First-principles data

Crystal & Symmetry & System & Theory & Result \\
\hline
LaCoGe$_{2}$ & Cmcm & (001) slab, 12.6 Å thick film & r2SCAN & density of states within about 0.2 eV of the Fermi level 0.711 states/eV per atom \\
CoPt2Cu & - & (110) film, about 8 Å thick, with Ir for the outermost Co & HSE06 & density of states within about 0.2 eV of the Fermi level 0.394 states/eV per atom; spin polarisation near the Fermi level -22.89 %; largest spin moment on one atom 2.455 μB \\
Ba2Mg6Sn3 & P-62m & (10-10) surface, 22.7 Å film & r2SCAN & density of states within about 0.2 eV of the Fermi level 0.316 states/eV per atom \\
Au$_{6}$GeBi$_{2}$ & P-3m1 & - & SCAN+rVV10 & density of states within about 0.2 eV of the Fermi level 0.330 states/eV per atom \\
Mg$_{3}$NiIn$_{3}$Ge$_{2}$ & P-62m & - & r2SCAN+rVV10 & density of states within about 0.2 eV of the Fermi level 0.210 states/eV per atom \\
Y5Ag & P4/mmm & - & r2SCAN & density of states within about 0.2 eV of the Fermi level 1.512 states/eV per atom \\
ScGaAl & Pnma & (100) slab, 9.9 Å thick film & PBEsol & density of states within about 0.2 eV of the Fermi level 0.773 states/eV per atom \\
Ti$_{2}$MoCu & Fm-3m & (110) slab, 8.7 Å thick film & PBEsol & density of states within about 0.2 eV of the Fermi level 0.988 states/eV per atom \\
HfNiGe & P6$_{3}$mc & - & BEEF-vdW & density of states within about 0.2 eV of the Fermi level 0.246 states/eV per atom \\
Zr$_{6}$N$_{2}$O & Pnnm & (001) slab, 9.7 Å thick film & r2SCAN & density of states within about 0.2 eV of the Fermi level 0.665 states/eV per atom \\
Ti$_{2}$NbC$_{2}$N & I4mm & (100) slab, 9.2 Å thick film & optB88-vdW & density of states within about 0.2 eV of the Fermi level 0.405 states/eV per atom \\
In$_{2}$AlSb$_{3}$ & Pmmn & (100) slab, 12.5 Å thick film & LDA & density of states within about 0.2 eV of the Fermi level 0.438 states/eV per atom \\
Zr$_{6}$Zn$_{5}$In & Immm & (001) slab, 6.5 Å thick film & HSE06 & density of states within about 0.2 eV of the Fermi level 0.692 states/eV per atom \\
Sc$_{3}$As$_{2}$Se & Immm & (001) slab, 11.5 Å thick film & optB88-vdW & density of states within about 0.2 eV of the Fermi level 0.533 states/eV per atom \\
Ba$_{2}$Ga$_{3}$Si & P-6m2 & - & HSE06 & density of states within about 0.2 eV of the Fermi level 0.439 states/eV per atom \\
PtB & P-3m1 & (10-10) slab, 8.0 Å thick film & r2SCAN+SOC & density of states within about 0.2 eV of the Fermi level 0.328 states/eV per atom \\